Compound & Space group & Theory & Result \\
\hline
Cs4PbCl6 & R-3c, #167 & r2SCAN+rVV10 & mean atoms-in-molecules (AIM) basin volume for Cs 38.2 Å3; mean atoms-in-molecules (AIM) basin volume for Pb 23.3 Å3; mean atoms-in-molecules (AIM) basin volume for Cl 35.5 Å3 \\
NiP3O9 & P-1, #2 & r2SCAN+U & mean atoms-in-molecules (AIM) basin volume for Ni 8.5 Å3; mean atoms-in-molecules (AIM) basin volume for P 2.9 Å3; mean atoms-in-molecules (AIM) basin volume for O 15.6 Å3 \\
AlSnSe & R-3m & r2SCAN+rVV10 & mean atoms-in-molecules (AIM) basin volume for Al 9.6 Å3; mean atoms-in-molecules (AIM) basin volume for Sn 33.1 Å3; mean atoms-in-molecules (AIM) basin volume for Se 41.5 Å3 \\
Ca2NiRhGe4 & Amm2, #38 & r2SCAN meta-GGA & mean atoms-in-molecules (AIM) basin volume for Ca 13.6 Å3; mean atoms-in-molecules (AIM) basin volume for Ni 15.0 Å3; mean atoms-in-molecules (AIM) basin volume for Rh 20.4 Å3; mean atoms-in-molecules (AIM) basin volume for Ge 21.3 Å3 \\
Cr3GaC & Cmcm, #63 & r2SCAN meta-GGA & mean atoms-in-molecules (AIM) basin volume for Cr 10.9 Å3; mean atoms-in-molecules (AIM) basin volume for Ga 16.5 Å3; mean atoms-in-molecules (AIM) basin volume for C 10.0 Å3 \\
SrGd2Al2O7 & I4/mmm & r2SCAN meta-GGA & mean atoms-in-molecules (AIM) basin volume for Sr 14.7 Å3; mean atoms-in-molecules (AIM) basin volume for Gd 14.0 Å3; mean atoms-in-molecules (AIM) basin volume for Al 3.1 Å3; mean atoms-in-molecules (AIM) basin volume for O 12.4 Å3 \\
Cu2ScSb2O4Se2 & I4/mmm, #139 & r2SCAN+rVV10 & mean atoms-in-molecules (AIM) basin volume for Cu 12.1 Å3; mean atoms-in-molecules (AIM) basin volume for Sc 8.5 Å3; mean atoms-in-molecules (AIM) basin volume for Sb 17.4 Å3; mean atoms-in-molecules (AIM) basin volume for O 12.3 Å3; mean atoms-in-molecules (AIM) basin volume for Se 24.0 Å3 \\
LaPdAuAl2 & P4/nmm, #129 & r2SCAN meta-GGA & mean atoms-in-molecules (AIM) basin volume for La 22.1 Å3; mean atoms-in-molecules (AIM) basin volume for Pd 25.8 Å3; mean atoms-in-molecules (AIM) basin volume for Au 34.7 Å3; mean atoms-in-molecules (AIM) basin volume for Al 9.3 Å3 \\